Simulation summary

crystal; system; method; remark; reaction enthalpy ΔH at T = 298 K [eV]
reaction Ru(acac)2(CO)2(g) + 6 AlH3(N(CH3)3)(g) → RuAl6(s) + 6 N(CH3)3(g) + 2 CH3CHCH2(g) + 6 CO(g) + 10 H2(g); acac: acetylacetonate; CCSD(T) with measured sublimation enthalpies and rev-vdW-DF2's formation energy of the solid; -; 3.16
TiI4(g) + Si2Cl6(g) + 5 H2(g) → TiSi2(s) + 6 HCl(g) + 4 HI(g); -; ωB97M-V with measured sublimation enthalpies and rev-vdW-DF2's formation energy of the solid; this method missed its lab check; 5.73
the reaction 5 Ti(N(CH3)2)4(g) + 4 SiCl4(g) → Ti5Si4(s) + 20 CH3NCH2(g) + 2 H2(g) + 16 HCl(g); -; CCSD(T) with measured sublimation enthalpies and rev-vdW-DF2's formation energy of the solid; -; 34.06
the reaction Ni(CH2CHCH2)Cp(g) + (CH3)2NNH2(g) → Ni(s) + 8/3 CH3CHCH2(g) + 2 HCN(g); -; CCSD(T) with measured sublimation enthalpies; -; 0.30
reaction Cu(hfac)(vtms)(g) + 1/2 H2(g) → Cu(s) + Hhfac(g) + vtms(g); Hhfac: hexafluoroacetylacetone (enol), hfac: hexafluoroacetylacetonate, vtms: vinyltrimethylsilane, SiC5H12; CCSD(T) with measured sublimation enthalpies; -; 0.43
reaction Pt(CH3)2(CO)2(g) + 1/3 H2(g) → Pt(s) + 1/3 C2H4(g) + 2 CO(g) + 4/3 CH4(g); -; CCSD(T) with measured sublimation enthalpies; -; -0.73
reaction Co(iPr-amd)2(g) + 2 SiH4(g) → CoSi2(s) + 6 C2H4(g) + 4 HCN(g) + 7 H2(g); iPr-amd: N,N'-diisopropylacetamidinate; ωB97M-V with measured sublimation enthalpies and rev-vdW-DF2's formation energy of the solid; this method missed its lab check; 8.78
the reaction Ru(acac)2(CO)2(g) + AlCl3(g) + 7/2 H2(g) → RuAl(s) + CH3CCC(CH3)O(g) + CH3CHO(g) + CH3CCH(g) + 2 CO(g) + 3 HCl(g) + 2 H2O(g); acac: acetylacetonate; ωB97M-V with measured sublimation enthalpies and rev-vdW-DF2's formation energy of the solid; this method missed its lab check; 6.24
MoSi2(s) formation via MoI4(g) + 2 Si2H6(g) → MoSi2(s) + 2 SiI2(g) + 6 H2(g); -; ωB97M-V with measured sublimation enthalpies and rev-vdW-DF2's formation energy of the solid; this method missed its lab check; -2.15
reaction 21/2 [AlH(CH3)2]2(g) + 3 [CuI]3(g) → Cu9Al4(s) + 8 Al(CH3)3(g) + 9 Al(CH3)2I(g) + 21/2 H2(g); -; CCSD(T) with measured sublimation enthalpies and rev-vdW-DF2's formation energy of the solid; -; -1.69
reaction CoCp2(g) + 3 Al(C2H5)3(g) → CoAl(s) + 2 AlCp(g) + 6 C2H4(g) + 3 C2H6(g) + 3/2 H2(g); -; ωB97M-V with measured sublimation enthalpies and rev-vdW-DF2's formation energy of the solid; this method missed its lab check; 2.28
the reaction Rh(hfac)(CO)2(g) + 5/2 O2(g) → Rh(s) + 5/2 CF2O(g) + 2 CO2(g) + 5/2 CO(g) + HF(g); hfac: hexafluoroacetylacetonate; CCSD(T) with measured sublimation enthalpies; -; -10.13
reaction W(C6H6)2(g) + 3 N2H4(g) → W(s) + C6H6(g) + 6 HCN(g) + 6 H2(g); -; ωB97M-V with measured sublimation enthalpies; this method missed its lab check; 2.34
the reaction Mo(PhMe)2(g) + 3 H2(g) → Mo(s) + PhMe(g) + 7/2 C2H4(g); -; ωB97M-V with measured sublimation enthalpies; this method missed its lab check; -0.69
the reaction CoCp2(g) + 1/3 (CH3)2NNH2(g) → Co(s) + 2 CpH(g) + 2/3 HCN(g); -; ωB97M(2) with measured sublimation enthalpies; the same calculation in ωB97M-V missed its lab check; 1.63
reaction Sc(N(CH3)2)3(g) + 1/3 Si3H8(g) → ScSi(s) + 3 CH3NCH2(g) + 17/6 H2(g); -; ωB97M(2) with measured sublimation enthalpies and rev-vdW-DF2's formation energy of the solid; the same calculation in ωB97M-V missed its lab check; 1.99